{"compound": "Cu2Mg7Y7La4", "space_group": "P4mm, #99", "method": "r²SCAN", "maximum local magnetic moment [μ_B]": 0.28, "magnetization [T]": 0.01, "magnitude of the spin polarisation of the Fermi-level density of states [%]": 5}
{"compound": "Pd3Mn2TiSb3", "space_group": "Imm2, #44", "method": "r²SCAN+rVV10", "magnetic moment per atom [μB per atom]": 1.00}
{"compound": "Cr2K2HAsO10", "space_group": "P31, #144", "method": "r²SCAN+rVV10", "magnetic moment per atom [μB per atom]": 0.00}
{"compound": "CrW3B2", "space_group": "Fmm2, #42", "method": "r²SCAN", "magnetic moment per atom [μB per atom]": 0.27}